- α-cristobalite SiO2(101) with 4.9 single silanols per nm², O atom (in C9H17N2O3Zr; bonded to 2 O) of the adsorbed product of the step O-Zr(C5H5)(NMe2)2* + O3 → O-Zr(C5H5)(NMe2)(NMeCH2-OOOH)* (earlier: ZrCp(NMe2)3 binds at O-H and loses NMe2 as HNMe2), coverage 0.61 per nm²: r2SCAN+rVV10 (remark: the product may have lower forms) bond length O-O 1.43 Å, height above the adsorbate-free surface's top heavy atom 1.1 Å